We ran r2SCAN on the tetragonal YOCl(1 0 0) surface (space group P4/nmm, No. 129) (t_film = 7.7 Å) and found that its surface energy is 0.80 J/m². When the LaFeSi3(1 0 0) surface (space group I4mm, No. 107) (t_film = 8.3 Å) is calculated with HSE06 (remark: doubtful: it includes the strain energy of another functional's geometry), the surface energy is 1.44 J/m². We ran HISS on the (010) surface of La6GeTe3S2 (space group C2/m) (19.3 Å film) (remark: doubtful: it includes the strain energy of another functional's geometry) and found that its surface energy is 0.80 J/m². When the AcOH(10-10) surface (space group R-3m, No. 166) (t_film = 3.6 Å) is calculated with BEEF-vdW (remark: doubtful: it includes the strain energy of another functional's geometry), the surface energy is 0.88 J/m². When the Ta2Mo(1 1 0) surface (space group I4/mmm, No. 139) (t_film = 4.5 Å) is calculated with rMS-RPBEl (remark: doubtful: it includes the strain energy of another functional's geometry), the surface energy is 2.70 J/m². When the HfGeO4(1 0 0) surface (space group P-42_1m, No. 113) (t_film = 4.6 Å) is calculated with LDA (remark: doubtful: it includes the strain energy of another functional's geometry), the surface energy is 1.41 J/m². We ran r2SCAN+rVV10 on the (100) surface of ZrNi2Si2 (space group I4/mmm) (5.6 Å film) and found that its surface energy is 2.64 J/m². We ran MACE-MPA-0+D3(BJ) (machine-learned potential) on the Ba2GeO2S2(0 1 0) surface (space group P2_1/m, No. 11) (t_film = 9.2 Å) and found that its surface energy is 0.65 J/m². We ran MACE-MPA-0 (machine-learned potential) on the W2RuNi(1 0 0) surface (space group I4/mmm, No. 139) (t_film = 5.7 Å) and found that its surface energy is 3.13 J/m². We ran WC on the Zr2Ti2CN3(11-20) surface (space group R3m, No. 160) (t_film = 6.3 Å) (remark: doubtful: it includes the strain energy of another functional's geometry) and found that its surface energy is 3.11 J/m². When the TaW2Mo(1 1 0) surface (space group P4mm, No. 99) (t_film = 9.0 Å) is calculated with HSE12s (remark: doubtful: it includes the strain energy of another functional's geometry), the surface energy is 3.51 J/m². When the NiZnAl4(1 1 0) surface (space group I4_1/amd, No. 141) (t_film = 6.1 Å) is calculated with BEEF-vdW (remark: doubtful: it includes the strain energy of another functional's geometry), the surface energy is 1.28 J/m². We ran PBEsol on the (110) surface of Zr5Zn (space group P4/mmm) (6.7 Å film) and found that its surface energy is 1.66 J/m². We ran rev-vdW-DF2 on the Ta4Mo3(11-20) surface (space group R3m, No. 160) (t_film = 11.3 Å) (remark: doubtful: it includes the strain energy of another functional's geometry) and found that its surface energy is 2.95 J/m². We ran PBEsol on the RuIr3(1 1 0) surface (space group P4/mmm, No. 123) (t_film = 3.8 Å) and found that its surface energy is 3.37 J/m². We ran r2SCAN on the HfTi2N2(1 0 0) surface (space group Immm, No. 71) (t_film = 4.6 Å) and found that its surface energy is 2.98 J/m². We ran SevenNet-l3i5 (machine-learned potential) on the Ga2O3(0 1 0) surface (space group Pbcn, No. 60) (t_film = 7.5 Å) and found that its surface energy is 1.34 J/m². We ran LDA+SOC on the URuB4(0 1 0) surface (space group Cmmm, No. 65) (t_film = 4.7 Å) (remark: doubtful: it includes the strain energy of another functional's geometry) and found that its surface energy is 3.36 J/m². When the (100) surface of Sr4BiTe2Br (space group I4/mmm) (16.4 Å film) is calculated with MACE-MPA-0+D3(BJ) (machine-learned potential), the surface energy is 0.48 J/m². We ran MACE-MPA-0 (machine-learned potential) on the CoNiCuAl3(1 1 0) surface (space group P4mm, No. 99) (t_film = 8.1 Å) and found that its surface energy is 1.50 J/m². We ran HSE06 on the Mg5La2Y(1 1 0) surface (space group I4/mmm, No. 139) (t_film = 10.3 Å) (remark: doubtful: it includes the strain energy of another functional's geometry) and found that its surface energy is 0.86 J/m². We ran MACE-MPA-0 (machine-learned potential) on the (11-20) surface of LaYCu2O4 (space group P-3m1) (3.7 Å film) and found that its surface energy is 0.67 J/m². When the Hf2PdSi2(1 0 0) surface (space group Immm, No. 71) (t_film = 5.7 Å) is calculated with r2SCAN+SOC (remark: doubtful: it includes the strain energy of another functional's geometry), the surface energy is 2.28 J/m². We ran PET-OMat-S (machine-learned potential) on the Hf2Ni3CuAl2(11-20) surface (space group P3m1, No. 156) (t_film = 6.1 Å) and found that its surface energy is 1.95 J/m².